DFT results

[r²SCAN+rVV10] orthorhombic In7N2PAs4 (Imm2, no. 44), neutral missing As atom (site 4 of 4), 28-atom host supercell, chemical potentials taken from the elemental phases (remark: doubtful: it includes the strain energy of another functional's geometry): formation energy = 2.2 eV